{"compound": "clean W(110) surface", "system": "trimethylaluminium adsorbed on a full inhibitor layer of (dimethylamino)trimethylsilane (bound by SiMe3(NMe2) → SiC5H14N* + ½ H2; 2.0 per nm²), less one molecule per cell,, 1.48 nm² of surface per supercell", "method": "r²SCAN+rVV10", "remark": "not checked against measurements", "molecular adsorption energy, E(surface + molecule) − E(surface) − E(molecule) [eV]": -2.21}
{"compound": "amorphous Ta2O5 with 4.7 OH per nm²", "system": "MoCl5 adsorbed on a full inhibitor layer of (dimethylamino)trimethylsilane (bound by SiMe3(NMe2) + H* → SiC3H9* + C2H7N; 3.9 per nm²), 1.27 nm² cell", "method": "rev-vdW-DF2//r²SCAN+rVV10", "remark": "not checked against measurements; one patch of a glass that a learned potential made; the slab has a lower form", "molecular adsorption energy, E(surface + molecule) − E(surface) − E(molecule) [eV]": -0.49}
{"compound": "a-SiO2 with a surface OH coverage of 4.1 per nm²", "system": "W(CO)6 adsorbed on a full inhibitor layer of (dimethylamino)trimethylsilane (bound by SiMe3(NMe2) + H* → SiC3H9* + C2H7N; 2.8 per nm²), 1.45 nm² of surface per supercell", "method": "ωB97M-V//r²SCAN+rVV10", "remark": "not checked against measurements; one patch of a glass that a learned potential made; the slab has a lower form", "molecular adsorption energy, E(surface + molecule) − E(surface) − E(molecule) [eV]": -0.61}
{"compound": "amorphous Si3N4 with 4.3×10¹⁴ cm⁻² NH2 and 4.3×10¹⁴ cm⁻² NH", "system": "butanoic acid adsorbed, 1.16 nm² of surface per supercell", "method": "r²SCAN+rVV10", "remark": "not checked against measurements; one patch of a glass that a learned potential made; the slab has a lower form", "molecular adsorption energy, E(surface + molecule) − E(surface) − E(molecule) [eV]": -1.13}
{"compound": "clean TiN(100)", "system": "WCl5 adsorbed on a full inhibitor layer of aniline (bound by aniline → C6H6N* + ½ H2; 4.5 per nm²), 1.78 nm² of surface per supercell", "method": "rev-vdW-DF2//r²SCAN+rVV10", "remark": "not checked against measurements; its electronic state is in doubt; the adsorbed precursor is ionized, so this holds only at about one per cell", "molecular adsorption energy, E(surface + molecule) − E(surface) − E(molecule) [eV]": -0.69}
{"compound": "clean Ru(0001) surface", "system": "C6H6 adsorbed, 1.01 nm² of surface per supercell", "method": "rev-vdW-DF2//r²SCAN+rVV10", "remark": "this method missed its lab check on desorption", "molecular adsorption energy, E(surface + molecule) − E(surface) − E(molecule) [eV]": -2.39}
{"compound": "hydroxylated (-111) surface of monoclinic ZrO2, with 4.5 bridging OH groups per nm²", "system": "MoCl5 adsorbed, 1.33 nm² of surface per supercell", "method": "rev-vdW-DF2//r²SCAN+rVV10", "remark": "not checked against measurements; includes a rearrangement of the surface", "molecular adsorption energy, E(surface + molecule) − E(surface) − E(molecule) [eV]": -2.80}
{"compound": "a-Al2O3 with a surface OH coverage of 7.2 per nm²", "system": "MoO2Cl2 adsorbed on a full inhibitor layer of CF3C2H4SH (bound by CF3C2H4SH + OH* → C3H4SF3* + H2O; 2.7 per nm²), less one molecule per cell,, 1.11 nm² of surface per supercell", "method": "r²SCAN+rVV10", "remark": "not checked against measurements; one patch of a glass that a learned potential made; the slab has a lower form", "molecular adsorption energy, E(surface + molecule) − E(surface) − E(molecule) [eV]": -1.38}
{"compound": "bare Si(100), with buckled dimers (p(2×2))", "system": "Si3H8 adsorbed, 1.18 nm² cell", "method": "HSE06-D3(BJ)//r²SCAN+rVV10", "remark": "not checked against measurements", "molecular adsorption energy, E(surface + molecule) − E(surface) − E(molecule) [eV]": -1.05}
{"compound": "a-HfO2 with a surface OH coverage of 6.7 per nm²", "system": "p-toluidine adsorbed, 1.19 nm² of surface per supercell", "method": "ωB97M-V//r²SCAN+rVV10", "remark": "not checked against measurements; one patch of a glass that a learned potential made", "molecular adsorption energy, E(surface + molecule) − E(surface) − E(molecule) [eV]": -1.66}
{"compound": "clean Cu(111) surface", "system": "H2O adsorbed on a full inhibitor layer of hexafluoroacetylacetone (enol) (bound by Hhfac → C5HO2F6* + ½ H2; 2.7 per nm²), 1.48 nm² of surface per supercell", "method": "RPBE//r²SCAN+rVV10", "remark": "r2SCAN+rVV10 missed its lab check on layers' densities and losses; includes a rearrangement of the surface", "molecular adsorption energy, E(surface + molecule) − E(surface) − E(molecule) [eV]": 0.08}
{"compound": "a-Si2N2O surface with 1.7 NH2 nm⁻², 3.4 OH nm⁻² and 3.4 NH nm⁻²", "system": "Si3H8 adsorbed, 1.18 nm² of surface per supercell", "method": "ωB97M-V//r²SCAN+rVV10", "remark": "not checked against measurements; one patch of a glass that a learned potential made; the slab has a lower form", "molecular adsorption energy, E(surface + molecule) − E(surface) − E(molecule) [eV]": -0.69}
{"compound": "clean Mo(110) surface", "system": "H2O adsorbed on a full inhibitor layer of ethanol (bound by EtOH → C2H5O* + ½ H2; 5.9 per nm²), 1.54 nm² of surface per supercell", "method": "rev-vdW-DF2//r²SCAN+rVV10", "remark": "r2SCAN+rVV10 missed its lab check on layers' densities and losses; includes a rearrangement of the surface; the reference surface relaxed to a lower form", "molecular adsorption energy, E(surface + molecule) − E(surface) − E(molecule) [eV]": -0.47}
{"compound": "a-TiO2 with a surface OH coverage of 4.1 per nm²", "system": "tricarbonyl(trimethylenemethane)ruthenium adsorbed on a full inhibitor layer of ethanol (bound by EtOH + OH* → C2H5O* + H2O; 4.1 per nm²), 1.46 nm² of surface per supercell", "method": "rev-vdW-DF2//r²SCAN+rVV10", "remark": "not checked against measurements; one patch of a glass that a learned potential made", "molecular adsorption energy, E(surface + molecule) − E(surface) − E(molecule) [eV]": -0.60}
{"compound": "wz-CoO(0001) with 5.7 bridging OH nm⁻², as a model of the native oxide on cobalt", "system": "MoCl5 adsorbed, 1.40 nm² of surface per supercell", "method": "optB88-vdW//r²SCAN+rVV10", "remark": "not checked against measurements; includes a rearrangement of the surface; this method nearly closes the oxide's gap", "molecular adsorption energy, E(surface + molecule) − E(surface) − E(molecule) [eV]": -4.30}
{"compound": "Cu2O(100) model of the Cu native oxide, with 5.6 bridging OH sites per nm²", "system": "MoCl5 adsorbed on a full inhibitor layer of acetic acid (bound by AcOH + OH* → C2H3O2* + H2O; 5.6 per nm²), less one molecule per cell,, 1.43 nm² of surface per supercell", "method": "rev-vdW-DF2//r²SCAN+rVV10", "remark": "not checked against measurements", "molecular adsorption energy, E(surface + molecule) − E(surface) − E(molecule) [eV]": -0.75}